Simulation summary

At the r2SCAN+SOC level, a sheet of W2ReMoS6Se2 (remark: doubtful: it includes the strain energy of another functional's geometry) shows a mixing enthalpy ΔH_mix with respect to WMoS3Se and WReS3Se in the same 2D structure of 4.082 meV atom⁻¹.